compound	case	functional	remark	net spin on the atom (in its Voronoi cell) [electrons]	net s spin on the atom (in its PAW sphere) [electrons]	net p spin on the atom (in its PAW sphere) [electrons]
diamond cubic silicon	point defect Nbᵢ, charge +1, spin 1, about C3v symmetry, nucleus: Si with 4 Si at 2.35 to 2.44 Å and 1 Nb at 2.75 Å, 2.75 Å from the atom with the most spin, mean of 3 alike	HSE06	sensitive to the k-mesh	0.119	0.002	0.042